Simulation summary

Task: estimate the PBEsol result for In2Cu3SnSb3 [Cm] (+1.5% uniaxial strain along [010]).
Answer: volume 22 Å³ per atom

Task: estimate the r²SCAN result for Si4Ge3Sn [Amm2] (1 GPa).
Answer: volume 22 Å³ per atom